Compound & Symmetry & System & Theory & Remark & Result \\
\hline
NiSi2 & Fm-3m & randomly placed B atoms on Si sites, 12.1 per 100 lattice sites, or 18% of the Si sites & PBEsol & - & typical B–B nearest-neighbor distance 3.04 Å; typical interatomic distance from boron to the closest nickel atom 2.15 Å; typical interatomic distance from boron to the closest silicon atom 2.39 Å; typical Ni–Ni nearest-neighbor distance 3.53 Å; typical interatomic distance from nickel to the closest silicon atom 2.25 Å; typical Si–Si nearest-neighbor distance 2.58 Å \\
NiSi & Pnma & randomly placed B atoms on Si sites, 12.0 per 100 lattice sites, or 24% of the Si sites & PBEsol & a cell changed shape, which a film might not allow & typical B–B nearest-neighbor distance 2.92 Å; typical interatomic distance from boron to the closest silicon atom 2.40 Å; typical interatomic distance from boron to the closest nickel atom 2.08 Å; typical Si–Si nearest-neighbor distance 2.55 Å; typical interatomic distance from silicon to the closest nickel atom 2.25 Å; typical Ni–Ni nearest-neighbor distance 2.51 Å \\